r²SCAN + Landauer transport predicts that O interstitial at the asymmetric Σ33 (-2 -13 5)/(-3 -3 2) grain boundary in bcc Mo (misorientation angle 33.6°) (90 sites prescreened with a machine-learned potential, this one at rank 47 from the most stable, 0.72 solute atoms per square nanometre) (remark: this method missed its lab check on pure metals' clean boundaries) has an added area-specific resistance vs. the undoped boundary of 0.049 fΩ m², a RA product of 0.887 fΩ m², a mean electron reflection probability for incidence from the (-2 -13 5) grain of 52.2 %, a mean electron reflection probability for incidence from the (-3 -3 2) grain of 51.5 % and a Landauer conductance per unit cross-sectional area of 0.5846 ×10¹⁵ S/m².